Simulation summary

[r2SCAN+rVV10//rev-vdW-DF2] AlBr2Cl on the Al-terminated (110) surface of D0₂₃ ZrAl3 (remark: the same calculation in rev-vdW-DF2 missed its lab check on binding energies): harmonic free energy of adsorption at 10 Pa and 200 °C = -1.06 eV, harmonic free energy of adsorption at 10 Pa and 300 °C = -0.80 eV, harmonic free energy of adsorption at 10 Pa and 400 °C = -0.54 eV
[r2SCAN meta-GGA] vacant O site near the interface of SiO2 on the (110) surface of Si0.75Ge0.25 strained to Si, a-SiO2, distance to interface 1: 5.1 Å, site coordination: 2 Si, EF = E_VBM(Si0.75Ge0.25), reference: O2 molecule (remark: one site in one model; the carrier is trapped on other atoms nearby; its rebonding leaves an atom further out short of a bond; the defect moves or rebonds away from this site; not checked against measurements): formation energy for a defect charge of +1 = 6.94 eV